Formula & Case & Theory & Remark & Transition-state destabilization relative to the clean surface, both energies referenced to the gas (positive = less stable) [eV] \\
\hline
reaction Rh(CH2CHCHCH2)(Cp)* + O* → Rh(CH2CHCHCH)(Cp)* + OH* on Rh(111) precovered with 10.2 O per nm² & 1.57 nm² cell & RPBE//rev-vdW-DF2 & only an estimate, as no saddle converged; the clean surface's cell may differ in width; it binds differently on the clean surface; the top lies below the separated reactants or products & 0.97 \\
the reaction Ni(CH2CHCH)* → Ni* + CH2CHCH* on Ni-terminated δ-Ni2Si(100) (axes b < a < c) precovered with 8.6 SiCl per nm² & 1.05 nm² cell & optB88-vdW//rev-vdW-DF2 & the same calculation in rev-vdW-DF2 missed its lab check on clean surfaces' barriers; the layer has a lower arrangement that the search missed; the barrier may be far too high, as the path may not begin at the reactant's lowest pose; the saddle has no imaginary mode on a rigid slab; the layer rearranges into a higher form than its reference, and a lower one may exist & 3.40 \\
reaction MoO$_2$I$_2$* + Si* → MoO$_2$I* + SiI* on Mo(110) precovered with 10.7 Si per nm² & 1.12 nm² cell & r2SCAN+rVV10//rev-vdW-DF2 & the same calculation in rev-vdW-DF2 missed its lab check on clean surfaces' barriers; a lower path, on which other bonds change too, may exist; only an estimate, as no saddle converged; a reactant or product has no intact minimum; further bonds break past the saddle & 2.82 \\
reaction SiH$_4$* + Cl* → SiH$_3$* + HCl* on Si-terminated tetragonal WSi$_2$(112) precovered with 8.0 Cl per nm² & 1.24 nm² cell & rev-vdW-DF2 & this method missed its lab check on clean surfaces' barriers; the layer has a lower arrangement that the search missed; the barrier may be too high, as the path starts above the reactants' lowest state; the surface itself rearranges; the layer rearranges into a higher form than its reference, and a lower one may exist; may include a further rebuilding of the surface & 1.34 \\
reaction Sc(Me-amd)3* → Sc(CH3NC(CH3)NCH2)(Me-amd)2* + H* on Al/Sc-terminated Al3Sc(111) precovered with 15.3 Al per nm² & 2.03 nm² cell, Me-amd: N,N'-dimethylacetamidinate & optB88-vdW//rev-vdW-DF2 & the same calculation in rev-vdW-DF2 missed its lab check on clean surfaces' barriers; the surface itself rearranges; the layer rearranges into a higher form than its reference, and a lower one may exist; it binds differently on the clean surface & -0.11 \\
N$_2$O(ads) → N$_2$(ads) + O(ads) on Ru(0001) at a CH$_2$CHCH$_2$ precoverage of 2.9 nm⁻² & 1.02 nm² cell & rev-vdW-DF2 & this method missed its lab check on clean surfaces' barriers; the clean surface's value is doubtful & -0.20 \\
the reaction Ir(CH2CHCH2)(CO)3* → Ir(CH2CHCH)(CO)3* + H* on Ir(111) precovered with 5.6 NH per nm² & 1.61 nm² cell & RPBE//rev-vdW-DF2 & the layer has a lower arrangement that the search missed; the barrier may be far too high, as the path may not begin at the reactant's lowest pose; the layer rearranges into a higher form than its reference, and a lower one may exist; the search may have missed a lower arrangement of the layer; the clean surface was searched harder than the layer & 1.49 \\
the reaction Co(iPr-amd)2* → Co(CH3CH(CH2)NC(CH3)NCH(CH3)CH3)(iPr-amd)* + H* on Co/Si-terminated CoSi(100) precovered with 0.6 iPr-amd per nm² & 1.56 nm² cell, iPr-amd: N,N'-diisopropylacetamidinate & optB88-vdW//rev-vdW-DF2 & the same calculation in rev-vdW-DF2 missed its lab check on clean surfaces' barriers; the barrier may be far too high, as the path may not begin at the reactant's lowest pose; the clean surface was searched harder than the layer; it binds differently on the clean surface & 2.15 \\
surface reaction SiH$_3$N(CH$_3$)$_2$* → N(CH$_3$)$_2$* + SiH$_3$* on the (011) face of MnP-type RhSi (lattice axes ordered b < a < c) with Si termination and 12.6 preadsorbed Si per nm² & 1.58 nm² cell & optB88-vdW//rev-vdW-DF2 & the same calculation in rev-vdW-DF2 missed its lab check on clean surfaces' barriers; the surface itself rearranges; the search may have missed a lower arrangement of the layer; DFT didn't follow the whole path; it binds differently on the clean surface & 0.58 \\
reaction Ni(dmap)2* → Ni(CH3N(CH3)CH2C(CH3)O)(dmap)* + H* on Ni/Si-terminated NiSi(111) precovered with 1.3 dmap per nm² & 1.54 nm² cell, dmap: 1-dimethylamino-2-propoxide & RPBE//rev-vdW-DF2 & the barrier may be far too high, as the path may not begin at the reactant's lowest pose; the clean surface was searched harder than the layer & 0.67 \\
reaction NbBr$_5$* + Si* → NbBr$_4$* + SiBr* on Si-terminated NbSi$_2$(10-12) precovered with 13.7 Si per nm² & 1.53 nm² cell & RPBE//rev-vdW-DF2 & the layer has a lower arrangement that the search missed; the surface itself rearranges & 1.04 \\
reaction TiCpCl3* → TiCl3* + (Cp)* on Al-terminated Al3Ti(110) precovered with 17.1 Al per nm² & 1.4 nm² cell & rev-vdW-DF2 & this method missed its lab check on clean surfaces' barriers; the barrier may be too high, as the path starts above the reactants' lowest state; DFT didn't follow the whole path; the clean surface's value is doubtful; it binds differently on the clean surface & 0.91 \\